DFT results

At the HSE06 level, orthorhombic CaLaO₄Y (Pnma) shows a computed smallest direct band-gap energy E_g,dir of 4.59 eV.
According to r²SCAN+U+rVV10, rhombohedral Co₂O₆SbTa (R3) has a total magnetic moment per atom of 0.00 μB/atom.